{"compound": "diffusion of subsurface S toward the Al/Co-terminated CoAl(110) surface", "system": "areal density 1.5 S nm⁻², outward hop from the lowest-energy site between 2.15 and 4.3 Å deep to the lowest-energy on-surface site", "method": "r2SCAN+rVV10 on rescaled rev-vdW-DF2 geometries", "remark": "not checked against measurements; the slab may have a lower magnetic state; magnetic, but relaxed without spin; metastable, as a structure with a displaced host atom lies lower; the saddle leads to a state with a displaced host atom; not the effective barrier, as the route passes a lower minimum that would trap the atom", "saddle-point energy relative to the initial site, ZPE not included [eV]": 1.47}
{"compound": "amorphous In-Ga oxide (In:Ga = 1:1)", "system": "In atom (bonded to 5 O and 1 H; to 5 O without the defect; 1.94 Å from the defect) at an O vacancy holding two H (charge 0; as two H on metals; the missing O was bonded to 2 In and 2 Ga; nearest metals Ga at 2.2 Å, Ga at 2.2 Å, In at 2.3 Å, In at 2.8 Å and In at 3.4 Å)", "method": "r2SCAN meta-GGA", "remark": "such values missed their lab check, which had only other elements; a learned potential made the glass; the sign means little, as η is near 1", "¹¹⁵In nuclear quadrupole coupling constant (C_Q) [MHz]": 123, "quadrupole asymmetry parameter η": 0.99}
{"compound": "Si–N bond cleavage by aqueous H2PO4⁻ in the silicon nitride cluster model Si(NH2)(OH)2-NHSiH3", "system": "plus 3 explicit H2O, etchant conc. 1 M, proceeding associatively", "method": "r2SCAN-D4/SMD//B3LYP-D4", "remark": "this method missed its lab check; probably overstates the barrier, as another protonated group would leave first; ωB97M-V's Si-N barriers are far below those from measured etch rates", "overall free-energy barrier ΔG‡ (25 °C, largest climb from the reactants or any earlier minimum) [kJ/mol]": 32.7, "log10 of the pseudo-first-order Eyring rate constant per bond in s⁻¹ at 25 °C and 1 mol/L etchant": 7.1}
{"compound": "bare (110)-oriented tantalum surface", "system": "C atom (bonded to H and 2 C, and to Ta of the surface; one of 2 alike) of intact adsorbed HfCp(NMe2)3, surface coverage 0.81 nm⁻²", "method": "r2SCAN on r2SCAN+rVV10 geometries", "remark": "partly dissociated, with a bond stretched by over 18%", "ground-state Bader charge of C [e]": -0.32, "final-state partial charge on C from Bader analysis, including the charge of the core hole [e]": -1.24, "extra electrons in the adsorbate's Bader volumes with the core hole relative to the ground state (overestimate of charge transfer)": 0.84, "peak-to-peak variation of the initial-state carbon 1s shift among like atoms [eV]": 0.12}
{"compound": "chd(ads) → cyclo[CH2CHCHCHCHCH](ads) + H(ads) on F-precovered Mo(110) (10.7 F per nm²)", "system": "1.12 nm² cell, chd: 1,3-cyclohexadiene", "method": "harmonic transition-state theory on r2SCAN+rVV10//rev-vdW-DF2", "remark": "the same calculation in rev-vdW-DF2 missed its lab check on clean surfaces' barriers; the layer has a lower arrangement that the search missed; the layer rearranges into a higher form than its reference, and a lower one may exist; any barrier to entering the layer is left out; may be too fast, as any rise to the separated fragments isn't counted", "common logarithm of the reaction probability per surface collision from the gas phase at 300 °C, layer blocking not included": 0.0}
{"compound": "GaN(10-10), with one OH on each top Ga and one H on each top N, after adsorbing 4.1 HCl per nm²", "system": "removal of one surface atom as NH3(g), 0.99 nm² cell", "method": "rev-vdW-DF2//r2SCAN+rVV10", "remark": "not checked against measurements; a rebuilt layer, which a real surface needn't reach; an upper bound", "lowest removal energy found among the sites, with any ligands supplied by the surface [eV]": 1.63}
{"compound": "Si(OH)3-OSi(CH3)3 (cluster model of a silylated oxide or low-k film) undergoing Si-O bond cleavage by H3PO4 in water", "system": "with 3 extra explicit water molecules and 1 M etchant, via an associative route other than the lowest route identified", "method": "LC-ωPBE-D3(BJ)/SMD//B3LYP-D4", "remark": "this method missed its lab check", "overall free-energy barrier ΔG‡ (25 °C, largest climb from the reactants or any earlier minimum) [kJ/mol]": 74.7}
{"compound": "β-gallia", "system": "Li–Fe defect pair (Li_Ga–Fe_Ga), charge 0, spin 5/2, on the Ga site with 4 O at a mean 1.84 Å and the Ga site with 6 O at a mean 2.00 Å, about C1 symmetry, nucleus: Li with 4 O at 1.81 to 2.00 Å, part of the defect, 3.27 Å from the atom with the most spin", "method": "HSE06 hybrid DFT", "⁷Li principal hyperfine coupling constant of smallest magnitude [MHz]": -0.06, "intermediate-magnitude principal value of the ⁷Li hyperfine tensor [MHz]": 0.88, "⁷Li principal hyperfine coupling constant of largest magnitude [MHz]": -1.58}
{"compound": "aluminium nitride (AlN)", "system": "Zr–Ge defect pair (Zr_Al–Ge_Al), charge 0, atom: Ge with 3 N at 1.96 to 1.98 Å, part of the defect", "method": "PBEsol ΔSCF on r2SCAN geometries", "remark": "such values missed their lab check", "Ge 2p XPS chemical shift vs. Ge on the Al site (q = +1) [eV]": -1.71}
{"compound": "P on Se's site beside P on Se's site in the same plane in free-standing monolayer 2H-WSe2", "method": "HSE06 hybrid DFT", "remark": "a lower bound, as the guest's own compounds aren't counted; not checked against measurements", "neutral formation energy, W-rich, with P from black P [eV]": 1.14, "neutral formation energy, Se-rich, with P from black P [eV]": 3.08}
{"compound": "Q³ α-cristobalite SiO2(101) surface (4.9 SiOH nm⁻²)", "system": "band of the Hf-O stretch of OH bonded to Hf (one mode per cell) at the reacting site before the step O-HfCl2(OH)* + H2O → O-HfCl(OH)2* + HCl (earlier: HfCl4 binds at O-H and loses Cl as HCl, then H2O replaces the grafted group's Cl with OH, releasing HCl), 1.6 nm² surface cell", "method": "r2SCAN+rVV10", "mean bond distance of the stretching bonds [Å]": 1.992, "Cartesian IFC between the bonded atoms in the bond direction [eV/Å²]": 16.7}
{"compound": "a-InGaZnO (In:Ga:Zn = 1:3:2)", "system": "O atom (bonded to 1 In, 1 Ga and 1 Zn at 1.84 to 2.15 Å), pristine structure from quench run 6", "method": "r2SCAN meta-GGA", "remark": "such values missed their lab check; a learned potential made the glass", "¹⁷O C_Q [MHz]": 3.95, "quadrupole asymmetry parameter η": 0.64}
{"compound": "amorphous InGaZnO4 quenched at 3 K/ps", "system": "H atom (neighbours Ga at 1.80 Å (which has 4 O), In at 1.94 Å (4 O); nearest O at 2.44 and 2.56 Å) at interstitial H (charge -1; as H on metal; nearest metals Ga at 1.8 Å, In at 1.9 Å, Ga at 2.6 Å, In at 2.8 Å and Zn at 3.5 Å)", "method": "HSE06 on r2SCAN geometries", "remark": "such values missed their lab check, which had only other elements; a learned potential made the glass; usually not the lowest form at this charge; includes a lasting rearrangement of the glass", "nuclear quadrupole coupling constant C_Q of ²H [MHz]": -0.032, "quadrupole asymmetry parameter η": 0.84}
{"compound": "bare hexagonal La2O3(0001)", "system": "surface O atom (bonded to 4 La; 0.7 Å below the adsorbate-free surface's top heavy atom) beside intact adsorbed acetylacetone (enol), coverage 0.83 per nm²", "method": "r2SCAN on r2SCAN+rVV10 geometries", "remark": "at best metastable, as a reacted form is lower; a little less sure, as it converged slowly", "final-state partial charge on O from Bader analysis, including the charge of the core hole [e]": -0.84}
{"compound": "In-Zn-O in the amorphous phase (In:Zn at. ratio 2:1)", "system": "O atom (bonded to 4 In; 3.91 Å from the defect) at an O vacancy (charge +2; the missing O was bonded to 3 In; nearest metals In at 2.3 Å, In at 2.3 Å, In at 2.4 Å, Zn at 3.1 Å and In at 3.6 Å)", "method": "r2SCAN meta-GGA", "remark": "such values missed their lab check; a learned potential made the glass", "¹⁷O C_Q [MHz]": -2.18, "quadrupole asymmetry parameter η": 0.41}
{"compound": "In-Zn-O in the amorphous phase (In:Zn at. ratio 1:1)", "system": "O atom (bonded to 2 In and 2 Zn at 1.97 to 2.27 Å), pristine structure from quench run 6", "method": "HSE06 on r2SCAN geometries", "remark": "such values missed their lab check; a learned potential made the glass", "¹⁷O C_Q [MHz]": 4.11}